{"compound": "Os2Al3", "space_group": "I4/mmm", "system": "free-standing 1.32 nm thick (110) film, 6 atomic layers, 300 K, current along [1-1-1]", "method": "PBEsol + non-self-consistent spin-orbit coupling on rescaled r2SCAN geometries", "remark": "not checked against measurements", "Sharvin conductance per width GSh/W at a Fermi-level offset of -0.2 eV [G₀/nm]": 6.68, "Sharvin conductance per width GSh/W at a Fermi-level offset of -0.1 eV [G₀/nm]": 6.17, "Sharvin conductance per width GSh/W at a Fermi-level offset of +0.1 eV [G₀/nm]": 4.52, "Sharvin conductance per width GSh/W at a Fermi-level offset of +0.2 eV [G₀/nm]": 3.62}
{"compound": "silicon dangling bond with two O back-bonds and one Si back-bond near the SiO₂/Si(110) interface", "system": "1.4 Å into the amorphous SiO2 from interface 1, total charge 0, reaction: among the atoms of Si• + H2S, a step that breaks S-H and forms Si-H", "method": "LC-ωPBE", "remark": "one path at one site in one model; the products have a lower arrangement; not checked against measurements", "final-state energy, EFS, with the bare neutral dangling bond and H₂S in the gas phase as the energy zero [eV]": 0.49}
{"compound": "indium gallium oxide (amorphous, 1 In per 5 Ga)", "system": "Ga atom (bonded to 5 O at 1.89 to 2.00 Å), sample 6, generated by quenching, no defect introduced", "method": "r2SCAN with semicore states", "remark": "such values missed their lab check; a learned potential made the glass", "⁷¹Ga quadrupolar coupling constant C_Q [MHz]": 13.9}
{"compound": "initially bare 4H-SiC(11-20), after adsorbing 0.9 HBr per nm²", "system": "1.07 nm² cell", "method": "r2SCAN+rVV10", "avg. Bader partial charge prior to modification, surface C binding 1 added H [e]": -2.78, "avg. Bader partial charge, surface C carrying 1 added H, after modification [e]": -2.20, "mean d(C–Si) of intact back bonds, pre-modification, surface C receiving 1 added H [angstrom]": 1.799, "mean bond distance from surface C carrying 1 added H to its back-bonded Si neighbors, intact bonds, after modification [angstrom]": 1.868}
{"compound": "non-crystalline In–Ga–Zn oxide with [In]:[Ga]:[Zn] = 5:1:3", "system": "Zn atom (bonded to 4 O; 3.76 Å from the defect) at an O vacancy holding one H (charge +1; as H on metal; the missing O was bonded to 4 In; nearest metals In at 2.0 Å, In at 2.0 Å, In at 2.3 Å, In at 3.6 Å and In at 3.6 Å)", "method": "r²SCAN", "remark": "not checked against measurements; a learned potential made the glass; without the cell's charged background, about 0.2 eV higher per unit of positive charge; with the core hole its sign may differ", "initial-state ΔBE(Zn 1s) vs. the Zn mean in the defect-free film [eV]": 0.17, "initial-state Zn 1s core-level shift (CLS) from the same atom's binding energy in the pristine structure [eV]": 0.02}
{"compound": "zinc-blende InP", "space_group": "F-43m", "system": "N on P's site next to interstitial H, charge 0, C3v symmetry, local vibrational mode: the highest of 4, mainly a stretch of N-H", "method": "HSE06 at r2SCAN's lattice", "harmonic vibrational frequency (64-site supercell, single k-point) [cm^-1]": 3179}
{"compound": "O vacancy near the amorphous La₂O₃/amorphous SiO₂ interface", "system": "4.9 Å deep in amorphous La₂O₃ measured from interface 2, site bonded to 4 La atoms, Fermi level at its own VBM, O₂ molecules as reservoir", "method": "HSE06", "remark": "one site in one model; not checked against measurements", "defect formation energy in charge state +1 [eV]": 2.24, "defect formation energy in charge state 0 [eV]": 6.46}
{"compound": "gas-phase formation of WO(CH₃)Cl₃ and In(CH₃)₂Cl from WOCl₄ and In(CH₃)₃ via ligand exchange", "method": "r2SCAN-D4//ωB97X-D3(BJ)", "remark": "not checked against measurements", "ΔrH(298 K) [kJ mol⁻¹]": -57.4}
{"compound": "splitting of adsorbed H₂ into 2 adsorbed hydrogen atoms on the molybdenum (321) surface carrying 3.0 (CH₃)₃CN species per square nanometer", "system": "lateral cell area: 1.67 nm²", "method": "rev-vdW-DF2", "remark": "this method missed its lab check on clean surfaces' barriers; the layer rearranges into a higher form than its reference, and a lower one may exist; an adsorbed state may be short-lived; it may split as it lands; the layer has a lower arrangement that the search missed; the search may have missed a lower arrangement of the layer", "activation energy from the adsorbed reactant [eV]": 0.01}
{"compound": "reaction TaCp(CO)2* → TaCp(CO)* + CO* on N-terminated ε-TaN(10-11)", "method": "harmonic transition-state theory on rev-vdW-DF2", "remark": "this method missed its lab check on barriers", "log10 of the reverse rate constant in s⁻¹ at 300 °C, per site at unit coverages": 8.3}
{"compound": "amorphous In-Ga-Zn oxide (In:Ga:Zn = 2:3:1)", "system": "H atom (neighbours Zn at 1.65 Å (which has 3 O), Zn at 1.68 Å (3 O); nearest O at 2.54 and 2.79 Å) at an O vacancy holding one H (charge +1; as H on metal; the missing O was bonded to 1 In, 1 Ga and 2 Zn; nearest metals Zn at 1.9 Å, Zn at 2.0 Å, Ga at 2.1 Å, In at 2.4 Å and In at 3.3 Å)", "method": "HSE06 on r2SCAN geometries", "remark": "such values missed their lab check, which had only other elements; a learned potential made the glass; the sign means little, as η is near 1", "nuclear quadrupole coupling constant C_Q of ²H [MHz]": -0.043, "asymmetry ηQ of the quadrupole coupling tensor": 0.95}
{"compound": "Mn at the Σ9 symmetric tilt GB in fcc Rh with boundary plane (114) and tilt axis [11̄0]", "system": "on Rh sites, solute coverage 0.82 atoms/nm²", "method": "PBEsol", "magnetic moment at the Mn solute site [μB]": 3.55}
{"compound": "bare (001) surface of monoclinic HfO₂", "system": "Si atom (bonded to 3 C and Cl) of intact adsorbed SiMe3Cl, θ = 0.95 nm⁻²", "method": "HSE06 ΔSCF on r2SCAN+rVV10 geometries", "remark": "its lab check passed, but had no case like this; the surface is metastable, as it has a lower form; at best metastable, as a reacted form is lower; a bond of the surface opens", "BE(Si 2p3/2) relative to E_vac of the surface prior to adsorption (single-line experimental calibration) [eV]": 107.58}
{"compound": "indium gallium oxide (amorphous, 1 In per 1 Ga)", "system": "O atom (neighbours Ga at 1.81 Å (which has 4 O), In at 2.07 Å (6 O), In at 2.17 Å (5 O)), quenched, defect-free, sample ID 5, 1 eV broadening applied, energy calibrant: measured ZnO peak", "method": "LAK with a full core hole on r2SCAN geometries", "remark": "such values missed their lab check; a learned potential made the glass", "O K-edge absorption onset at a cross section of 0.25 Mb [eV]": 531.91, "O K-edge absorption centroid position in the 528–548 eV window [eV]": 538.56, "X-ray absorption peak energy Ep (O K edge, 1st of 4 peaks) [eV]": 533.3, "O K-edge photoabsorption peak location (no. 2 of 4) [eV]": 535.0, "oxygen K-edge NEXAFS peak position (3rd peak out of 4) [eV]": 538.9, "photon energy of the 4th of 4 absorption maxima at the oxygen K edge [eV]": 541.8}
{"compound": "F-terminated m-HfO₂(1̄11) (18.3 F nm⁻²)", "system": "reaction HfCl2* + 2 F* → Hf vacancy + HfF2Cl2(g) at a top Hf atom (originally bonded to 6 F; already out on the surface, 6.3 Å from its lattice site), rebuilt surface, 1.31 nm² simulation cell", "method": "ωB97M-V//r2SCAN+rVV10", "remark": "not checked against measurements; the surface has many rebuilt forms, and lower ones may exist; the surface is metastable, as it has a lower form", "energy change on desorption of the etch product [eV]": 2.52}
{"compound": "non-crystalline In–Ga–Zn oxide with [In]:[Ga]:[Zn] = 1:4:1", "system": "O atom (bonded to 1 In, 1 Ga and 1 Zn at 1.81 to 2.01 Å), sample 3, generated by quenching, no defect introduced", "method": "LAK on r2SCAN geometries", "remark": "such values missed their lab check; a learned potential made the glass", "electric quadrupole coupling constant C_Q of the O-17 nucleus [MHz]": 4.79}
{"compound": "aqueous oxidation of the Si-Si bond of SiH(OSiH3)(SiH3)-SiH3 (a cluster model of silicon's native oxide) by H2SO5", "system": "3 more explicit waters, c(etchant) = 1 mol/L, etchant preassembled, oxidation in multiple steps", "method": "LC-ωPBE-D3(BJ)/SMD//B3LYP-D4", "remark": "this method missed its lab check", "Gibbs energy change ΔG for forming the prereaction complex from the separated reactants at 25 °C [kJ mol⁻¹]": 26.6, "Gibbs energy of activation for TS1 measured from the separated reactants (Si-O formation and H transfer, 25 °C) [kJ mol⁻¹]": 103.9, "Gibbs energy of the addition intermediate at 25 °C measured from the isolated reactants [kJ mol⁻¹]": 90.1, "G(TS2) − G(separated reactants) for Si–O bond making, Si–Si and O–O bond breaking and H transfer at 25 °C [kJ mol⁻¹]": 121.6, "relative free energy of the product complex (PC) at 25 °C, with the sum of the isolated reactants set to zero [kJ mol⁻¹]": -501.2}
{"compound": "Hf₀.₅Zr₀.₅O₂:(Ba,W) in the polar Pca2₁ phase, on 6.25% and 6.25% of cation sites respectively", "system": "stress-free, one Hf₁₄Zr₁₄Ba₂W₂O₆₄ SQS, monodomain, 1 = long axis, 3 = polarization direction with fluorite as the nonpolar reference", "method": "PBEsol", "remark": "not checked against measurements; uncertain, as one strain is very soft", "piezoelectric tensor component d33 [pm/V]": -3.3, "piezoelectric tensor component d31 [pm/V]": -7.5, "piezoelectric tensor component d32 [pm/V]": -1.0, "piezoelectric tensor component d15 [pm/V]": -4.2, "piezoelectric tensor component d24 [pm/V]": 10.3}
{"compound": "zinc-blende GaAs", "system": "selenium–vacancy complex (Se_As–Va_As), total magnetization (μB): 0 for q = +2, 1 for q = +1", "method": "HISS", "remark": "one charge is never the lowest (negative U); the pair isn't bound at some charges; one vibration describes it poorly; such values missed their lab check", "Huang–Rhys factor in charge state +2, starting from the geometry of charge state +1": 55, "energy of the effective phonon mode at charge +2, 1D configuration coordinate for the +2/+1 transition [meV]": 10, "Huang–Rhys factor in charge state +1, starting from the geometry of charge state +2": 39, "energy of the effective phonon mode at charge +1, 1D configuration coordinate for the +2/+1 transition [meV]": 15, "FWHM at 0 K of the luminescence from electron capture by a centre of charge +2 [eV]": 0.09, "photoluminescence linewidth at 0 K for recombination of a valence-band hole with the defect in charge state +1 [eV]": 0.14}
{"compound": "SiH₂Cl₂* → SiH₂Cl* + Cl* on Si-terminated Mo₃Si(110) with 8.9 Si/nm² preadsorbed", "system": "lateral cell area: 1.35 nm²", "method": "harmonic transition-state theory on RPBE//rev-vdW-DF2", "remark": "the reactant is unbound in this method, so this means little", "base-10 logarithm of the forward reaction rate constant in s⁻¹ at 200 °C": 4.1, "base-10 logarithm of the forward reaction rate constant in s⁻¹ at 300 °C": 5.4, "base-10 logarithm of the forward reaction rate constant in s⁻¹ at 400 °C": 6.4}
{"compound": "Cl on O's site in amorphous In-Ga oxide (In:Ga = 3:1)", "system": "at an O site originally bonded to In at 2.15 Å, In at 2.16 Å, In at 2.17 Å, In at 2.21 Å", "method": "HSE06", "remark": "a learned potential made the glass; not checked against measurements; one site in one model; one of its charges may have a lower form; includes a lasting rearrangement of the glass; in a larger cell the conduction band may take its electrons", "E_CBM - E(+/−) [eV]": -1.15}
{"compound": "(101̄0) surface of fluorinated wurtzite-type ZnO, 11.9 F atoms/nm²", "system": "ligand transfer F* + SiCl3(CH3) → Cl* + SiFCl2(CH3), which hands Cl to a top Zn atom (originally bonded to 4 F and 1 O), A = 1.34 nm² per surface cell", "method": "rev-vdW-DF2//r2SCAN+rVV10", "remark": "not checked against measurements; the surface is metastable, as it has a lower form", "ΔE of the deepest bound state found vs. the separated reactants [eV]": -1.43, "E(separated products) − E(most strongly bound state found) [eV]": 0.43}
{"compound": "bixbyite-structure In₂O₃(111) carrying 3.4 bridging F per square nanometre after fluorination", "system": "recoil ejection of O from the surface, kick 50° from the outward normal at a random open azimuth to the O atom with 3 O-In bonds to the surface, 0.63 Å below the highest atom, 1.78 nm² cell at 0 K", "method": "HSE06 on r2SCAN geometries", "remark": "not checked against measurements", "unrelaxed removal energy of neutral O (all atoms fixed) [eV]": 6.05}
{"compound": "rutile GeO₂", "system": "substitutional lanthanum on the germanium site (La_Ge)", "method": "DD-RSH-CAM", "remark": "a charge may not be stable; this method missed its lab check on levels", "FWHM at 300 K of the luminescence from electron capture by a centre of charge 0 [eV]": 0.86}